First-principles data

GaF3(01-12) (5-fold-coordinated site), reaction Ga* + 3 F* + 2 C2H6(g) → Ga vacancy + GaF(C2H5)2(g) + 2 HF(g) at a top Ga atom (originally bonded to 5 F), 2.01 nm² supercell | RPBE//r2SCAN+rVV10 (remark: r2SCAN+rVV10 missed its lab check on which materials etch) | overall reaction energy, normalised to the number of atoms removed: 3.98 eV
amorphous ZrF4, reaction Zr* + 4 F* + HBr(g) → Zr vacancy + ZrF3Br(g) + HF(g) at a top Zr atom (originally bonded to 6 F), 1.39 nm² supercell | rev-vdW-DF2//r2SCAN+rVV10 (remark: r2SCAN+rVV10 missed its lab check on which materials etch; one site of one small amorphous model) | overall reaction energy, normalised to the number of atoms removed: 2.62 eV